Simulation summary

a-Dy0.7Y0.3O1.5/3C-SiC insulator-semiconductor interface
functional: DFT (r2SCAN)
remark: a learned potential made the glass; this method failed its lab check
volumetric mass density of the gate dielectric: 7.115 g cm⁻³
gate dielectric optical permittivity ε_opt: 3.775

hexagonal Sr(10-11)/orthorhombic SiB3(010) stack
functional: r2SCAN+rVV10 with HSE06 band edges
remark: this method failed a lab check: a barrier's change between two metals on one substrate
E_c − E_F at the interface: 0.81 eV
E_F − E_v at the interface: 1.38 eV